Computed values

La5Pd2Au (I4/mcm), neutral Au-on-La antisite (14-fold site), 32-atom cell by MS-B86bl → DOS within ~0.4 eV of E_F 1.077 states/eV per atom
Mo2Nb2S7Se (P3m1, no. 156), As dopant on a S site (As_S) (site 1 of 7), 1 in every 21 substituted by BEEF-vdW (remark: doubtful: it includes the strain energy of another functional's geometry) → substitution energy 2.16 eV
tetragonal barium tungstate, Lu dopant on a Ba site (Lu_Ba), 1 in every 4 substituted by DFT (r2SCAN) → substitution energy 1.64 eV
HfZn8 (I4/mmm, no. 139), neutral H at an interstitial site (H_i), 27 atoms/cell by DFT (r2SCAN) → largest displacement of a host atom 0.279 Å